Computed values

compound  space group  case  functional  remark  result
intermetallic FeCo3  Pm-3m  -  PBEsol  -  density of states within about 0.4 eV of the Fermi energy 1.206 states/eV per atom; spin polarization around the Fermi energy -36.40 %; largest atomic spin magnetic moment 2.572 μB
full-Heusler MnCo2Sn  -  Na substitutional on Sn, 1 in every 8 substituted  r2SCAN  -  density of states within about 0.4 eV of the Fermi energy 0.756 states/eV per atom; spin polarization around the Fermi energy -19.34 %; M_tot per cell 41.08 μB; largest atomic spin magnetic moment 3.430 μB
intermetallic Pu3Al  P4mm  -  PBEsol  -  density of states within about 0.4 eV of the Fermi energy 2.464 states/eV per atom; largest atomic spin magnetic moment 3.557 μB
ordered Zr0.5Ti1.5CS  P3m1  neutral Zr vacancy, calculated in a cell of 32 atoms  r2SCAN+SOC  -  density of states within about 0.4 eV of the Fermi energy 0.323 states/eV per atom
intermetallic ZrPd4Al3  R-3m  -  TM  -  density of states within about 0.4 eV of the Fermi energy 0.550 states/eV per atom
Au6In2Sn  C2/m  -  PBEsol  -  density of states within about 0.4 eV of the Fermi energy 0.345 states/eV per atom
ordered W0.5Mo0.5Si  P4mm  Hf substitutional on Mo, 1 in every 8 substituted  r2SCAN  -  density of states within about 0.4 eV of the Fermi energy 0.321 states/eV per atom
intermetallic Ti5Ru6Al  Immm  -  PBEsol  -  density of states within about 0.4 eV of the Fermi energy 0.346 states/eV per atom; Hill shear modulus 115.0 GPa; Hill-averaged Young's modulus 296.2 GPa; VRH Poisson's ratio 0.288; polycrystalline longitudinal elastic wave velocity v_l 6.681 km s⁻¹; polycrystalline transverse sound velocity 3.648 km s⁻¹
NbW3Se6Te2  Pm  -  rVV10  -  density of states within about 0.4 eV of the Fermi energy 0.342 states/eV per atom
intermetallic ZrRuPdGa  I-4m2  -  SCAN+rVV10  -  density of states within about 0.4 eV of the Fermi energy 0.301 states/eV per atom
intermetallic MgMnSn  P4/nmm  Ca substitutional on Mg, 1 in every 8 substituted  GAM  -  density of states within about 0.4 eV of the Fermi energy 0.586 states/eV per atom; spin polarization around the Fermi energy -37.07 %; M_tot per cell 30.34 μB; largest atomic spin magnetic moment 3.840 μB
In3NPSb  Cm  -  BEEF-vdW  -  density of states within about 0.4 eV of the Fermi energy 0.139 states/eV per atom
intermetallic ScAu4Zn2Al  R-3m  -  AM05  -  density of states within about 0.4 eV of the Fermi energy 0.377 states/eV per atom
TaNb6C2N5  P-6m2  O substituting for N (site 1 of 3), 20% O  mBEEF  -  density of states within about 0.4 eV of the Fermi energy 0.248 states/eV per atom
Mg5In6Al  Immm  neutral Mg-on-In antisite (next to 1 Al, 4 In and 7 Mg), 36-atom cell  v2-sregTM  -  density of states within about 0.4 eV of the Fermi energy 0.407 states/eV per atom
intermetallic Nb6PtAl  Pm-3  Ga substitutional on Al, 1 in every 4 substituted  r2SCAN+SOC  -  density of states within about 0.4 eV of the Fermi energy 1.111 states/eV per atom
ordered Hf0.5Ti0.5In0.5Al0.5  I4/mmm  -  r2SCAN+rVV10+SOC  -  density of states within about 0.4 eV of the Fermi energy 0.663 states/eV per atom; Ti2InAl–Hf2InAl mixing energy (P4/mmm endmembers as reference) 3.118 meV per atom
intermetallic ScAuAl  P-62c  neutral Al-on-Sc antisite, calculated in a cell of 36 atoms  optB88-vdW  -  density of states within about 0.4 eV of the Fermi energy 0.450 states/eV per atom
intermetallic Co2Cu3  C2/m  -  PBEsol  -  density of states within about 0.4 eV of the Fermi energy 0.784 states/eV per atom; spin polarization around the Fermi energy -50.98 %; largest atomic spin magnetic moment 1.500 μB
intermetallic Ca2Au3InGa4  P-4m2  Cd substitutional on Ga (site 1 of 3), 25% Cd-doped  TM  -  density of states within about 0.4 eV of the Fermi energy 0.416 states/eV per atom
strontium ruthenium cobalt oxide Sr2RuCoO6  C2/m  neutral Ru vacancy, calculated in a cell of 40 atoms  WC  -  density of states within about 0.4 eV of the Fermi energy 0.568 states/eV per atom; spin polarization around the Fermi energy -6.36 %; M_tot per cell 17.15 μB; largest atomic spin magnetic moment 2.015 μB
Si5C  P-3m1  -  r2SCAN-L  -  density of states within about 0.4 eV of the Fermi energy 0.078 states/eV per atom
intermetallic Co3Pt2Cu7  P2/m  -  r2SCAN+rVV10  -  density of states within about 0.4 eV of the Fermi energy 0.454 states/eV per atom; spin polarization around the Fermi energy -34.81 %; largest atomic spin magnetic moment 2.046 μB
K8Na3Tl13  R-3m  neutral K interstitial, 24-atom cell  PBEsol  doubtful: the average over energy may be far from the value at the Fermi level itself, and can even change the other way  density of states within about 0.4 eV of the Fermi energy 0.372 states/eV per atom
CaSc2Zr3N6  P-1  -  HISS  -  density of states within about 0.4 eV of the Fermi energy 0.168 states/eV per atom
intermetallic Pd7Cu4Ga  P-3m1  Ag substitutional on Pd (next to 6 Cu and 8 Pd), 1 in every 21 substituted  PBEsol  doubtful: the average over energy may be far from the value at the Fermi level itself, and can even change the other way  density of states within about 0.4 eV of the Fermi energy 0.556 states/eV per atom
ruthenium copper oxide Ru4Cu3O12  Im-3  N substitutional on O, 1 in every 24 substituted  HISS+SOC  -  density of states within about 0.4 eV of the Fermi energy 0.096 states/eV per atom
Heusler ZrAu2In  -  neutral interstitial O atom, calculated in a cell of 32 atoms  LDA  -  density of states within about 0.4 eV of the Fermi energy 0.406 states/eV per atom
intermetallic NbFe4Pd  F-43m  neutral Fe-on-Pd antisite, calculated in a cell of 24 atoms  r2SCAN  -  density of states within about 0.4 eV of the Fermi energy 0.744 states/eV per atom; spin polarization around the Fermi energy -45.75 %; M_tot per cell 38.21 μB; largest atomic spin magnetic moment 3.125 μB
Ni3AlAg2Cu9  Cm  -  mBEEF  -  density of states within about 0.4 eV of the Fermi energy 0.427 states/eV per atom; spin polarization around the Fermi energy -19.51 %; largest atomic spin magnetic moment 0.442 μB
intermetallic Mo2CoAl9  P1  -  SCAN+rVV10  -  density of states within about 0.4 eV of the Fermi energy 0.469 states/eV per atom
intermetallic AgCu7  Fmmm  Co substitutional on Cu (site 2 of 3), 1 in every 28 substituted  r2SCAN  -  density of states within about 0.4 eV of the Fermi energy 0.302 states/eV per atom; spin polarization around the Fermi energy -5.48 %; largest atomic spin magnetic moment 1.894 μB